Calculated properties

## IGZO (InGaZnO4) (P2/m), Si_Ga-Zn_Ga associate, Ga and Zn arranged in rows, defect of C1 symmetry in the 0 charge state
PBEsol at r2SCAN's lattice results
mean distance from Si to 4 O neighbours (for the defect's Si): 1.674 Å